Simulation summary

Within r2SCAN+rVV10, W$_2$MoO$_9$ in P$\bar{3}$m1 is found to have a volume of 13.7 Å³/atom. Within DFT (PBE), BaFeCoAs2 in I-4m2 is found to have a lattice constant a of 3.925 Å, a lattice constant c of 12.89 Å, a density of 6.722 g/cm³, a mean distance to the nearest neighbour of 2.545 Å and a shortest distance between two atoms of 2.330 Å. Within DFT (PBE), CoAl$_2$ in I4/mmm is found to have a formation energy of -0.41 eV/atom. A neutral Ti vacancy in TiReSi in P-62m (27-atom cell, from the pure elements) was studied in AM05 (remark: doubtful: it includes the strain energy of another functional's geometry), where its formation energy equals 4.97 eV. A neutral aluminum vacancy (site 3 of 4) in InAl$_4$Sb$_5$ in P1 (supercell of 30 atoms) was studied in DFT (r2SCAN), where its largest spin moment on one atom equals 0.120 μB. Within DFT (r2SCAN), CoIr in P4/mmm is found to have a density of states within about 0.4 eV of the Fermi level of 1.155 states/eV per atom, a spin polarisation near the Fermi level of -20.76 % and a largest spin moment on one atom of 2.129 μB. Within DFT (PBEsol), the (110) face of ScGaAlN$_3$ in I4mm (8.6 Å thin film) is found to have a computed band gap of 1.55 eV. C substituting for N (site 4 of 4) in GeSi2N4 in P21/m (1 in 16) was studied in DFT-LDA, where its lattice constant a equals 7.747 Å, its lattice constant b equals 2.969 Å, its lattice constant c equals 7.763 Å, its mean distance from the doped site to its 3 nearest neighbours equals 1.801 Å and its change in volume per atom equals 1.309 %.